DFT results

* Y₂TeS (R3̄m, #166): SevenNet-l3i5 (machine-learned potential) C44 42.13 GPa, νH 0.313, speed of sound (longitudinal, polycrystalline) 4.466 km/s, polycrystalline shear wave velocity 2.331 km/s, elastic Debye temperature θD 264.1 K
* Ca₂Zn₃O₅ (R3m, #160): MACE-MPA-0 (machine-learned potential) C44 8.37 GPa, νH 0.404, speed of sound (longitudinal, polycrystalline) 5.432 km/s, polycrystalline shear wave velocity 2.185 km/s, elastic Debye temperature θD 301.2 K
* CuGaSn₂O₆ (R3, #146): DFT (PBEsol) C44 42.91 GPa, νH 0.334, speed of sound (longitudinal, polycrystalline) 5.864 km/s, polycrystalline shear wave velocity 2.925 km/s, elastic Debye temperature θD 435.0 K
* BaB₂C₂ (I4/mcm, #140): PET-OMAD-S (machine-learned potential) C44 53.23 GPa, νH 0.226, speed of sound (longitudinal, polycrystalline) 7.133 km/s, polycrystalline shear wave velocity 4.247 km/s, elastic Debye temperature θD 595.5 K
* BaRhIrAl₂ (I4̄m2, #119): PET-OMat-S (machine-learned potential) C44 37.61 GPa, νH 0.230, speed of sound (longitudinal, polycrystalline) 3.866 km/s, polycrystalline shear wave velocity 2.290 km/s, elastic Debye temperature θD 271.4 K
* Rb₂ZnH₄ (I4/mmm, #139): PET-MAD-S 1.6 (machine-learned potential) C44 8.72 GPa, νH 0.216, speed of sound (longitudinal, polycrystalline) 3.248 km/s, polycrystalline shear wave velocity 1.956 km/s, elastic Debye temperature θD 256.1 K
* CaPdSb₂O₆ (R3, #146): MACE-MPA-0 (machine-learned potential) C44 9.22 GPa, νH 0.351, speed of sound (longitudinal, polycrystalline) 3.551 km/s, polycrystalline shear wave velocity 1.700 km/s, elastic Debye temperature θD 229.8 K
* MgLa₂HfO₆ (R3, #146): MACE-MPA-0 (machine-learned potential) C44 65.88 GPa, νH 0.245, speed of sound (longitudinal, polycrystalline) 5.147 km/s, polycrystalline shear wave velocity 2.993 km/s, elastic Debye temperature θD 416.1 K